Computed values

r2SCAN+rVV10 predicts that the band of the Ge-Si stretch of SiH3 bonded to Ge (mixed with the motion of the slab's own bonds; one mode per cell) at the reacting site after the step Si2H6(g) → SiH3* + SiH3* (at the two atoms of one dimer (bare Si and bare Ge)) on otherwise H-covered Si(001)-2×1 (2.4 nm² cell) (remark: not checked against measurements; this method's intensities are noisy on Si and Ge, and weak ones by twofold or more; the product may have lower forms) has an out-of-plane IR intensity per cell of 0.0 km/mol.

GGA-PBEsol gives the band of the C-C stretch of CH bonded to two C and Hf (mixed with the bend of CH bonded to two C and Hf; the 2nd highest in wavenumber of 3 such; 6 modes per cell) at the reacting site after the step O-H* + Hf(MeCp)2Me(OMe) → O-Hf(MeCp)2(OMe)* + CH4 on α-cristobalite SiO2(101) with 4.9 single silanols per nm² (1.6 nm² cell) (remark: not checked against measurements; the product may have lower forms; rough, from few k-points) a per-cell infrared absorption intensity summed over x and y in the surface plane of 21 km/mol.

r2SCAN+rVV10 gives the band of the wag of NH2 bonded to two Si (one mode per cell) at the reacting site after the step N-MoF5* + N2H4 → N-MoF4(NHNH2)* + HF (earlier: MoF6 binds at N-H and loses F as HF; one surface proton had also moved) on (0001) surface of β-Si3N4 bearing 6.0 NH2 and 6.0 NH per square nanometer (cell covering 1.5 square nanometres) (remark: not checked against measurements; the product may have lower forms) an out-of-plane IR intensity per cell of 8.0 km/mol.